Crystal	Theory	Si-H distance in the transition state (breaking bond) [Å]	Magnitude of the transition state's imaginary frequency (rigid slab) [cm-1]	Net Bader charge on the adsorbate in the transition state [e]	Zero-point correction to the forward barrier [eV]
the reaction Si3H8* → SiH3SiHSiH3* + H* on Si-terminated tetragonal MoSi2(112)	rev-vdW-DF2	1.67	193	-0.18	-0.06
loss of one H atom from adsorbed SiHN(CH3)2 to the surface, forming SiN(CH3)2* and H*, on Si-terminated TiSi2 (C54) (111)	rev-vdW-DF2	2.13	414	-0.51	-0.09